First-principles data

clean Ge(001)-2×1, reaction SiH3CH3(g) → SiH2CH3* + H* (dissociative adsorption; SiH2CH3 goes to the Ge atom and H to the B atom) at the two atoms of one dimer (bare Ge and bare B), 2.56 nm² cell by HSE06-D3(BJ)//r2SCAN+rVV10 (remark: not checked against measurements) → reaction energy relative to the separated reactants -1.94 eV
TiSi2(001) (Strukturbericht C54, clean surface), Si atom (in C3H9Si; bonded to 3 C, and to Si of the surface) of reacted SiMe3Cl (split into C3H9Si (on Si and Ti) and Cl (on Ti)), adsorbate coverage of 0.64 per nm² by RPBE ΔSCF on r2SCAN+rVV10 geometries (remark: not checked against measurements; the thin slab distorts; the surface is metastable, as it has a lower form; other products may be lower) → Si 2p3/2 core-electron binding energy shift (ΔCEBE) from Si attached to 3 C and one Cl in an isolated Si(CH3)3Cl molecule after adding the work function of the surface without adsorbate -3.07 eV
gaseous Si(NMe2), name: (dimethylamido)silicon by CCSD(T)//ωB97X-D3(BJ) (remark: not checked against measurements; a ground state's spin is unsure) → adiabatic EA 0.14 eV, vertical electron detachment energy of the anion 0.32 eV
tetragonal SrTiO3, Mg substituting for Ti, charge -2, atom: Ti with 6 O at 1.84 to 2.04 Å, 3.9 Å from the defect by r²SCAN → Ti Bader charge q (ground state) 2.27 e, change in Ti Bader charge relative to the perfect crystal -0.02 e